DFT results

Sr2Np2N5 [Ima2, orthorhombic] by r2SCAN shifted to the HSE06 gap => calculated excess of the optical onset over the energy gap 0.02 eV, photon energy at which the direct absorption coefficient reaches 10 μm⁻¹ 2.08 eV, direct-transition absorption coefficient α(589 nm) 11 per μm, ideal PCE at 0.5 μm absorber thickness (direct transitions only) 26.0 %